Computed values

crystal  case  functional  shortest O–Mo bond length, q = -1 [Å]
2H-molybdenum ditelluride  O$_{i}$  HSE06  2.07